{"compound": "the aqueous reaction CH3C(O)OOH + H16GeSi9 (SMILES [SiH2]1[SiH]2[SiH2][SiH]3[SiH2][SiH]1[SiH2][GeH]([SiH2]2)[SiH2]3) → CH3COOH + H16GeOSi9 (SMILES [O]1[SiH2][SiH]2[SiH2][SiH]3[SiH2][SiH]([SiH2]2)[SiH2][GeH]1[SiH2]3)", "system": "undissociated molecules at 1 mol/L in pure water, no explicit solvent", "method": "ωB97M-V/C-PCM//B3LYP-D4", "remark": "checked against only a few measurements", "ΔrG(25 °C) [kJ/mol]": -394.5}
{"compound": "amorphous indium gallium oxide with an atomic In:Ga ratio of 1:1", "system": "O atom (bonded to 2 In and 1 Ga; 3.08 Å from the defect) at an O vacancy holding one H (charge +1; as H on metal; the missing O was bonded to 2 In and 1 Ga; nearest metals In at 1.8 Å, In at 2.0 Å, Ga at 2.8 Å, In at 3.6 Å and Ga at 3.7 Å)", "method": "DFT-r2SCAN", "remark": "such values missed their lab check; a learned potential made the glass; includes a lasting rearrangement of the glass", "C_Q(¹⁷O) [MHz]": 4.09, "EFG tensor asymmetry": 0.67}